Calculated properties

Formula; Symmetry; Theory; Quadrupole coupling size (Zr) [MHz]; Highest NQR line (Zr) [MHz]; Field gradient Vzz (Sb) [×10²¹ V/m²]; Field gradient's asymmetry (Sb); Quadrupole coupling size (Sb) [MHz]; Highest NQR line (Sb) [MHz]
CoZrSbO6; P42nm, tetragonal; r²SCAN+U; 32.9; 9.82; 4.28; 0.36; 56.1; 16.4